DFT results

Ge3 Mo1 Si1 W1 (Cm, No. 8), +1% uniaxial deformation along [100] by r2SCAN → volume per atom 14.7 Å³/atom
F6 Ni1 Pt1 (R-3, No. 148) by PBEsol → theoretical band-gap energy 0.96 eV